First-principles data

[r2SCAN+rVV10] β-Si3N4(0001) surface terminated with 6.0 NH2 and 6.0 NH per nm², band of the Si-N stretch of NH2 bonded to Hf and Si (4 modes per cell) at the reacting site after the step N-HfCl3* + NH3 → N-HfCl2(NH2)* + HCl (earlier: HfCl4 binds at N-H and loses Cl as HCl), 1.5 nm² surface cell (remark: the product may have lower forms): average length of the stretching bonds = 1.759 angstrom, bond-parallel Cartesian force constant k∥ between the two bonded atoms = 16.5 eV/Å²
[PBEsol] α-cristobalite SiO2(101) slab bearing 4.9 single silanols (≡Si-OH) per square nanometer of surface, band of the Si-O stretch of OH bonded to Si (one mode per cell) at the reacting site after the step O-MoCl4* + H2S → O-MoCl3(SH)* + HCl (earlier: MoCl5 binds at O-H and loses Cl as HCl), 1.6 nm² surface cell (remark: the product may have lower forms): average length of the stretching bonds = 1.640 angstrom
[rev-vdW-DF2] otherwise adsorbate-free Si(001)(2×1), band of the Si-Br stretch of Br bonded to Si (mixed with the motion of the slab's own bonds; one mode per cell) at the reacting site before the step Br* + H* → HBr(g) (at the two atoms of one dimer (Si-Br and Si-H)), 2.4 nm² surface cell: average length of the stretching bonds = 2.269 angstrom
[PBEsol] amorphous InGaZnO4 with 6.9 OH per nm², band of the O-H stretch of OH bonded to Ga (one mode per cell) at the reacting site before the step O-H* + O-AlMe2* → (O)2AlMe* + CH4 (earlier: AlMe3 monomer binds at O-H and loses Me as CH4), 1.2 nm² cell (remark: one small patch, and a learned potential made the glass): average length of the stretching bonds = 0.973 angstrom